First-principles data

| compound | case | method | remark | quadrupole coupling C_Q of ¹⁷O [MHz] |
|---|---|---|---|---|
| am-InGaZnO$_{4}$ | O atom (bonded to 1 Ga and 3 Zn; 3.16 Å from the defect) at interstitial H (charge -1; as a hydroxyl; nearest metals Zn at 2.5 Å, Zn at 2.6 Å, In at 2.6 Å, In at 2.8 Å and Ga at 2.9 Å) | HSE06 on r2SCAN geometries | such values missed their lab check; a learned potential made the glass; metals trap two of the electrons, and in HSE06 such forms are almost never as stable as charge +1; includes a lasting rearrangement of the glass | -2.34 |